DFT results

| formula | system | theory | remark | result |
|---|---|---|---|---|
| W on Ga's site with added H near the interface of amorphous Al2O3 on β-Ga2O3(-201) | β-Ga2O3, d = 2.3 Å from interface 1 | r2SCAN | one site in one model; one charge is only metastable; the passivant doesn't stay bonded at the defect; its depth differs with its charge; not checked against measurements | transition level above valence band of β-Ga2O3 (+2/+1) 3.50 eV; transition level above valence band of β-Ga2O3 (+2/0) 3.21 eV |
| interstitial hydrogen near the interface of amorphous SiO2 on (010) β-Ga2O3 | amorphous SiO2 layer, 1.6 Å away from interface 2, bonded to 1 oxygen when the charge is +1 and to 1 gallium when it is -1 | r2SCAN | one site in one model; its depth differs with its charge; the same calculation in HSE06 missed its lab check | transition level above valence band of β-Ga2O3 (+1/-1) 2.80 eV |